First-principles data

PtAgCu2 [I-4m2] | LDA (remark: doubtful: it includes the strain energy of another functional's geometry) | formation enthalpy 0.0 eV per atom